Simulation summary

According to GGA-PBEsol, Al replacing As (AlAs) (site 2 of 2) in monoclinic Sc<sub>8</sub>As<sub>3</sub>Se<sub>4</sub> [C2/m, No. 12] (1/6 substitution) has an energy of substitution of 3.00 eV.